compound	case	method	remark	result
gaseous MoO2(NH2)(iPr-amd)⁻	doublet, anion of: amido(N,N'-diisopropylacetamidinato)dioxomolybdenum	ωB97X-D3(BJ)	-	zero-point energy EZP 7.497 eV
amorphous phase of In-Ga-Zn-O with 1:3:6 cation stoichiometry	In atom (bonded to 5 O; 3.01 Å from the defect) at an O vacancy (charge 0; the missing O was bonded to 3 In and 1 Zn; nearest metals In at 2.0 Å, Zn at 2.4 Å, In at 2.5 Å, In at 2.5 Å and In at 3.0 Å)	LAK on r2SCAN geometries	such values missed their lab check, which had only other elements; a learned potential made the glass; it may ionize in a larger cell	C_Q (e²qQ/h) of ¹¹⁵In -180 MHz
the reaction N2H4* → NH2NH* + H* on Ru(10-15) precovered with 8.9 NH per nm²	1.35 nm² cell	optB88-vdW//rev-vdW-DF2	the same calculation in rev-vdW-DF2 missed its lab check on clean surfaces' barriers	barrier height from the adsorbed reactant to the transition state 0.82 eV; reverse activation barrier from the separately adsorbed products 0.81 eV; coverage-induced shift of the transition-state energy from its clean-surface value, both relative to the gas phase 1.07 eV
bare (0001) facet of β-phase Si3N4	band of the N-C stretch of CH2 bonded to C and N (mixed with the N-C stretch of CH3 bonded to N; the highest in wavenumber of 4 such; one mode per cell) at the reacting site after the step Hf(NEtMe)4 → Hf(NEtMe)3* + NEtMe*, computational cell 1.5 nm² in area	r2SCAN+rVV10	the product may have lower forms	average length of the stretching bonds 1.452 angstrom; longitudinal Cartesian force constant between the bonded atoms 18.6 eV/Å²; relative contribution of the named vibration to the band 43 %